Calculated properties

1. TaCuAl (space group Imma): SOGGA average volume per atom 14.1 A^3/atom
2. BeCdSe2 (space group I-42d): r²SCAN average volume per atom 22.2 A^3/atom
3. Zn3Hg3Se5Te (space group P3m1): GGA-PBEsol (remark: without LO-TO splitting) top zone-centre optical mode 223 cm^-1
4. Y2RhGe (space group Amm2): r²SCAN+rVV10 density of states within about 0.2 eV of the Fermi energy 0.656 states/eV per atom, ⟨vF⟩ 3.322 10⁵ m/s
5. La3BiO3 (space group C2/m): GGA-PBEsol (remark: without LO-TO splitting) top zone-centre optical mode 457 cm^-1
6. BiSbAs2 (space group R3m), -0.5% uniaxial strain along [1-100]: LDA (remark: without LO-TO splitting) top zone-centre optical mode 212 cm^-1
7. CoNiCuAl3 (space group P3m1), +1.6% biaxial strain in the (11-20) plane: r²SCAN lattice parameter a 4.100 Å, unit cell dimension c 5.098 Å, theoretical density 5.943 g/cc, ⟨dNN⟩ 2.472 Å, min. Co–1NN distance 2.479 Å, longest Co bond length in the first coordination shell 2.908 Å
8. ordered CdS0.2Se0.8 (space group I-4m2): r²SCAN calculated smallest valence-to-conduction band gap at the same k-point 1.105 eV